{"formula": "the reaction CH* → C* + H* on Ni-terminated δ-Ni2Si(100) (axes b < a < c) precovered with 13.4 Si per nm²", "case": "1.05 nm² cell", "xc": "rev-vdW-DF2", "remark": "not checked against measurements; the surface itself rearranges", "ΔEr (each adsorbed species calculated separately) [eV]": 0.53}
{"formula": "H-covered Si(111) with one adatom bound to each topmost Si", "case": "etch step (*Si)SiI3 + HI(g) → *SiH + SiI4(g) (HI breaking the last Si-Si back bond; once the site has reacted with 2 HI), simulation box with 1.15 nm² in-plane area", "xc": "rev-vdW-DF2//r²SCAN+rVV10", "remark": "not checked against measurements; may include the relief of strain in an etched pit; other bonds change too; the product probably lies well above its usual form", "energy of the separated products relative to the separated reactants [eV]": -0.32}
{"formula": "the reaction SiH3* → SiH2* + H* on Pt(111)", "xc": "optB88-vdW//rev-vdW-DF2", "remark": "not checked against measurements", "ΔEr (each adsorbed species calculated separately) [eV]": -0.90}
{"formula": "reaction Mo(HN(CH3)2)(N(CH3)2)2(NH2)* → Mo(N(CH3)2)2(NH2)* + HN(CH3)2* on Mo/N-terminated β-Mo2N(001)", "xc": "r²SCAN+rVV10//rev-vdW-DF2", "remark": "this method puts whole depositions too far uphill", "ΔEr (each adsorbed species calculated separately) [eV]": -0.32}
{"formula": "reaction MoO(acac)2(OH)* → MoO(acac)2* + OH* on Mo(111)", "case": "acac: acetylacetonate", "xc": "RPBE//rev-vdW-DF2", "remark": "this method puts whole depositions too far uphill; close to its periodic image, so may depend on the cell's size", "ΔEr (each adsorbed species calculated separately) [eV]": -0.26}
{"formula": "SiBr₄* → SiBr₃* + Br* on the Si-terminated Mo₅Si₃(110) surface", "xc": "r²SCAN+rVV10//rev-vdW-DF2", "remark": "not checked against measurements", "ΔEr (each adsorbed species calculated separately) [eV]": -1.76}
{"formula": "Ni(CO)₃* dissociation into Ni(CO)₂* and CO* on Ni(111)", "xc": "RPBE//rev-vdW-DF2", "remark": "this method puts whole depositions too far uphill", "ΔEr (each adsorbed species calculated separately) [eV]": -0.30}
{"formula": "clean Cu₂O(111)", "case": "etch step HBr(g) → Br (on 1 Cu) + H (on 1 O), with the surface's Cu-Cu formed, and Cu-Cu parted (HBr splitting its H-Br bond, starting over Cu and O), simulation box with 1.24 nm² in-plane area", "xc": "HSE06-D3(BJ)//r²SCAN+rVV10", "remark": "not checked against measurements; the surface is metastable, as it has a lower form", "product energy minus the sum of the isolated reactant energies [eV]": -2.31}
{"formula": "otherwise H-passivated Ge(001)-2×1 surface", "case": "reaction SnH3* + H* → SnH2* + H2(g) (elimination from an adsorbed fragment; the group's H leaves with the other site's H) at neighbouring atoms of two dimers in one row (Ge-SnH3 and Ge-H), slab model with a 2.56 nm² lateral cell", "xc": "r²SCAN+rVV10", "remark": "not checked against measurements", "overall reaction energy, products separated [eV]": 0.48, "reaction energy to the adsorbed products, before desorption [eV]": 0.43, "product desorption energy [eV]": 0.06}
{"formula": "CH₃CH₂OH(ads) → CH₂CH₂OH(ads) + H(ads) on Me-amd-precovered (2.5 nm⁻²) Ir(111)", "case": "1.61 nm² cell, Me-amd: N,N'-dimethylacetamidinate", "xc": "RPBE//rev-vdW-DF2", "remark": "not checked against measurements", "ΔEr (each adsorbed species calculated separately) [eV]": 0.94}
{"formula": "Ru(10-10) at a terrace loading of 6.5 Cl/nm²", "case": "etch step *RuO2Cl + *Cl → RuO2Cl2(g) (the Ru is an adatom, and takes Cl from the terrace), periodic surface cell, 0.92 nm² in area", "xc": "RPBE//r²SCAN+rVV10", "remark": "not checked against measurements; its electronic state is in doubt; r2SCAN+rVV10's magnetism here may be an artefact", "ΔE_rxn including desorption of the products [eV]": 2.95, "ΔE_rxn with the product adsorbed in its lowest-energy form found [eV]": 0.29, "negative of the adsorption energy of the gaseous product in its most stable adsorbed form found [eV]": 2.66}
{"formula": "reaction SiH₂I₂* → SiHI₂* + H* on Si-terminated tetragonal MoSi₂(112) precovered with 2.4 (CH₃)₃CN per nm²", "case": "slab area 1.65 × 10⁻¹⁴ cm² per cell", "xc": "RPBE//rev-vdW-DF2", "remark": "not checked against measurements", "ΔEr (each adsorbed species calculated separately) [eV]": 0.07}
{"formula": "otherwise clean Si(001)-2×1 with one C atom in the nearest top site of the same kind that isn't bonded to the site", "case": "reaction SiH3* → SiH2* + H* (decomposition of an adsorbed fragment; the group's H moves to a surface Si atom that is three or more bonds from its site) at the two atoms of one dimer (Si-SiH3 and Si-H), slab model with a 2.36 nm² lateral cell", "xc": "HSE06-D3(BJ)//r²SCAN+rVV10", "remark": "not checked against measurements; a bare dimer is flat rather than buckled in some state", "net energy change on reaction, ΔE [eV]": 0.61, "ΔE_rxn, product at the best site found [eV]": -0.76}
{"formula": "hydroxylated monoclinic HfO2(-111), with 2.3 terminal OH, 2.3 bridging OH and 2.3 H2O per nm²", "case": "reaction O-H* + SiCl4 → O-SiCl3* + HCl (first ligand exchange), 1.31 nm² cell", "xc": "RPBE//r²SCAN+rVV10", "remark": "not checked against measurements; other bonds change too", "energy of the separated products relative to the separated reactants [eV]": 0.53}
{"formula": "reaction Hf(CH3O)(MeCp)2(CH3)* + H* → Hf(CH3O)(MeCp)(CH3)* + MeCpH* on Si-terminated HfSi(210) (axes b < c < a)", "case": "MeCpH: 1-methylcyclopentadiene", "xc": "RPBE//rev-vdW-DF2", "remark": "this method puts whole depositions too far uphill", "ΔEr (each adsorbed species calculated separately) [eV]": -0.39}
{"formula": "elementary step Co(CH₂CHCH₂)(CO)₂* → Co(CO)₂* + CH₂CHCH₂* on CoSi₂(110) with mixed Co/Si termination", "xc": "optB88-vdW//rev-vdW-DF2", "remark": "this method puts whole depositions too far uphill", "ΔEr (each adsorbed species calculated separately) [eV]": -0.21}
{"formula": "the reaction ZrCpCl2* + Al(CH3)2Cl2* → Zr(CH3)CpCl2* + Al(CH3)Cl2* on Al-terminated D023-ZrAl3(110)", "xc": "RPBE//rev-vdW-DF2", "remark": "this method puts whole depositions too far uphill", "ΔEr (each adsorbed species calculated separately) [eV]": 0.46}
{"formula": "forward reaction hfac* + O* → CF₃C(O)CC(CF₃)O* + OH* on the (100) surface of Rh", "case": "hfac: hexafluoroacetylacetonate", "xc": "rev-vdW-DF2", "remark": "not checked against measurements", "ΔEr (each adsorbed species calculated separately) [eV]": -0.29}
{"formula": "the reaction Al(N(CH3)2)2I* → Al(N(CH3)2)2* + I* on Al/Cu-terminated θ-CuAl2(101)", "xc": "RPBE//rev-vdW-DF2", "remark": "this method puts whole depositions too far uphill", "ΔEr (each adsorbed species calculated separately) [eV]": 0.15}
{"formula": "glassy GeSe", "case": "reaction Ge-Se + H2O → Ge-OH + H-Se of one molecule with one Ge-Se bond, minimum from a search over such bonds", "xc": "r²SCAN+rVV10", "remark": "this method missed its lab check on reaction energies; a learned potential made the glass", "energy of the product minus that of the free molecule plus the empty glass [eV]": -0.11}
{"formula": "α-phase Al₂O₃(0001) surface after hydroxylation, with an areal density of bridging OH of 15.3 nm⁻²", "case": "reaction O-H* + Ir(acac)3 → O-Ir(acac)2* + Hacac (first ligand exchange), slab model with a 1.37 nm² lateral cell", "xc": "RPBE//r²SCAN+rVV10", "remark": "not checked against measurements; a structure isn't fully relaxed", "reaction energy at the most stable site found, from separated reactants to separated products [eV]": 1.78}
{"formula": "the reaction CHCHNCH* → CHCHN* + CH* on Al-terminated NiAl(100)", "xc": "r²SCAN+rVV10//rev-vdW-DF2", "remark": "not checked against measurements", "ΔEr (each adsorbed species calculated separately) [eV]": -1.29}
{"formula": "the reaction HfH(NH2)Cl2* → Hf(NH2)Cl2* + H* on Hf/N-terminated HfN(100)", "xc": "rev-vdW-DF2", "remark": "this method puts whole depositions too far uphill", "ΔEr (each adsorbed species calculated separately) [eV]": 1.16}
{"formula": "the reaction Cu(C2H5)* + H* → Cu* + C2H6* on Al/Cu-terminated η2-CuAl(001) (axes b < c < a)", "xc": "r²SCAN+rVV10//rev-vdW-DF2", "remark": "this method puts whole depositions too far uphill", "ΔEr (each adsorbed species calculated separately) [eV]": 0.28}
{"formula": "Ta(110) with 7.3 F per nm² on its terrace", "case": "etch step *TaF3 + *F → TaF4(g) (the Ta is an adatom, and takes F from the terrace), 1.23 nm² cell", "xc": "rev-vdW-DF2//r²SCAN+rVV10", "remark": "not checked against measurements; its electronic state is in doubt; the open-shell product is less sure", "ΔE_rxn including desorption of the products [eV]": 2.30}
{"formula": "surface reaction SiH₃OCH(CH₃)₂_ads → SiH₂OCH(CH₃)₂_ads + H_ads on C54-type TiSi₂(131) terminated by both Si and Ti atoms (axis convention a < b < c)", "xc": "RPBE//rev-vdW-DF2", "remark": "not checked against measurements", "ΔEr (each adsorbed species calculated separately) [eV]": -0.55}
{"formula": "AlN(10-10), otherwise clean", "case": "reaction C2H5* + H* → C2H6(g) (recombinative desorption) at two top atoms that face each other across a trough (Al-C2H5 and N-H), simulation box cross-sectional area: 1.23 nm2", "xc": "r²SCAN+rVV10", "remark": "not checked against measurements; the initial surface has a lower form", "energy of reaction including desorption of the gaseous product [eV]": 1.10}
{"formula": "the reaction Al(Me-amd)(CH3)* → Al(Me-amd)* + CH3* on Cu(111)", "case": "Me-amd: N,N'-dimethylacetamidinate", "xc": "RPBE//rev-vdW-DF2", "remark": "this method puts whole depositions too far uphill", "ΔEr (each adsorbed species calculated separately) [eV]": 0.48}
{"formula": "reaction Ru(Me-amd)2(CO)* → Ru(Me-amd)(CO)* + Me-amd* on Al/Ru-terminated RuAl(110)", "case": "Me-amd: N,N'-dimethylacetamidinate", "xc": "r²SCAN+rVV10//rev-vdW-DF2", "remark": "this method puts whole depositions too far uphill; the slab's lower magnetic state isn't used", "ΔEr (each adsorbed species calculated separately) [eV]": -0.02}
{"formula": "amorphous GeS2", "case": "reaction Ge-S + H2S → Ge-SH + H-S of one molecule with one Ge-S bond, at one 2.26 Å bond picked as typical, with the attacked Ge bonded to 4 S, and the leaving S to 2 Ge at an angle of 82° to the bond", "xc": "r²SCAN on r²SCAN+rVV10 geometries", "remark": "the same calculation in r2SCAN+rVV10 missed its lab check on reaction energies; a learned potential made the glass", "energy of the product minus that of the free molecule plus the empty glass [eV]": 0.50}
{"formula": "the reaction Ni(tmeda)Cl2* + Al* → Ni(tmeda)Cl* + AlCl* on Al-terminated Ni2Al3(10-11)", "case": "tmeda: tetramethylethylenediamine", "xc": "rev-vdW-DF2", "remark": "this method puts whole depositions too far uphill", "ΔEr (each adsorbed species calculated separately) [eV]": -0.28}
{"formula": "the reaction Sc(cyclo[CCHCHCHCH])(Me-amd)(Cp)* → Sc(Me-amd)(Cp)* + cyclo[CCHCHCHCH]* on Sc/Si-terminated ScSi(010) (axes c < a < b)", "case": "Me-amd: N,N'-dimethylacetamidinate", "xc": "RPBE//rev-vdW-DF2", "remark": "this method puts whole depositions too far uphill; an adsorbate's ring lies on the surface, and has nearly left its metal", "ΔEr (each adsorbed species calculated separately) [eV]": -0.36}